Q: What does r2SCAN with HSE06 band edges give for Hf₃Rh₅ on AlP(001) (remark: this method failed its lab check)?
A: The ΦBn is 0.71 eV and the ΦBp is 1.55 eV.

Task: estimate the r2SCAN with HSE06 band edges result for TaIr₃ on ZnSe(001) (remark: this method failed its lab check).
Answer: ΦBn 1.86 eV and ΦBp 0.43 eV

Task: estimate the HSE06 result for Ti₅Si₃(0001) film on Si(111) substrate, W on the Ti site at the interface (1.95×10¹⁴ cm⁻²) (remark: an idealized interface; the same calculation in r2SCAN failed its lab check).
Answer: Schottky barrier height for electrons 0.61 eV and barrier height for hole injection from the contact 0.55 eV

Task: estimate the r2SCAN+rVV10 result for the cubic NbC(100)/orthorhombic SrCaSi(100) interface.
Answer: minimum atom–atom distance between film and substrate 2.70 angstrom and interfacial dipole 1.44 eV

Task: estimate the r2SCAN+rVV10 result for the cubic LaCd(110)/orthorhombic LaCrO₃(100) interface (remark: this method failed a lab check: work of separation).
Answer: separation work 2.48 J/m^2

Q: What does r2SCAN with HSE06 band edges give for MgEr on β-Ga₂O₃(001) (remark: this method failed its lab check; 4f levels left out)?
A: The ΦBn is -0.29 eV and the ΦBp is 4.48 eV.

Task: estimate the r2SCAN+rVV10 with HSE06 band edges result for GeSe on PtSe2.
Answer: conduction-band edge of GeSe above that of PtSe₂ 0.779 eV

Q: What does r2SCAN+rVV10 give for the tetragonal Sn(101)/cubic BP(110) interface?
A: The minimum atom–atom distance between film and substrate is 2.35 angstrom and the interfacial dipole is -1.51 eV.

Task: estimate the r2SCAN+rVV10 with HSE06 band edges result for the trigonal CaMg₂As₂(0001)/α-CdP₂(100) heterojunction.
Answer: valence-band edge of CaMg₂As₂ above that of CdP₂ 0.25 eV and conduction-band edge of CaMg₂As₂ above that of CdP₂ -0.03 eV

Q: What does r2SCAN+rVV10 give for Pb(001)/Si₂N₂O(110) (remark: this method failed its lab check)?
A: The ideal work of separation (W_sep) is 0.81 J/m^2, the adhesion work (no more than twice the surface energy of the metal) is 0.81 J/m^2 and the θc is 42 °.

Task: estimate the r2SCAN+rVV10 result for I4/mmm Pt2Si(101) on C2/c ZnSiO3(110) (remark: this method failed a lab check: work of separation).
Answer: separation work 1.02 J/m^2

Task: estimate the r2SCAN+rVV10 with HSE06 band edges result for Pnma NiSi(001) on P-3m1 CaMg2Bi2(10-11) (remark: this method failed a lab check: a barrier's change between two metals on one substrate).
Answer: ΦBn 0.56 eV

Task: estimate the r2SCAN+rVV10 result for the hexagonal Hf(10-10)/monoclinic As₂Te₃(100) interface (remark: this method failed a lab check: work of separation).
Answer: separation work 2.83 J/m^2

Task: estimate the r2SCAN+rVV10 result for the chalcopyrite MgGeP₂(001)/cubic Ge(100) interface.
Answer: minimum atom–atom distance between film and substrate 2.37 angstrom

Q: What does r2SCAN give for VAu₂ on AlN(10-10)?
A: The specific interfacial energy is 1.64 J/m^2.

Q: What does HSE06 + SOC give for the MgSe/Mg₀.₃₇₅Zn₀.₆₂₅Se interface grown on InP(001)?
A: The conduction-band edge of Mg0.375Zn0.625Se above that of MgSe is -0.367 eV, the valence-band edge of MgSe above that of Mg0.375Zn0.625Se is -0.633 eV, the calculated Eg(MgSe) is 3.524 eV and the calculated Eg(Zn₀.₆₂₅Mg₀.₃₇₅Se) is 2.523 eV.